Simulation summary

compound, case, method, remark, "energy of the highest occupied state of the initial slab, referenced to vacuum [eV]", "slab conduction band minimum (CBM) including surface states, relative to vacuum, before reaction [eV]", "E_HOMO of the reacted slab (E_vac = 0, any gas product removed) [eV]"
H/Si(111) at a coverage of one H on every top-layer Si atom, "etch step (*Si)GeH2F + HCl(g) → *SiH + GeH2ClF(g) (HCl breaking the last Ge-Si back bond), 1.15 nm² surface cell", r2SCAN+rVV10, "its k-points omit Γ, so the gap may be too wide", -5.24, -3.81, -5.05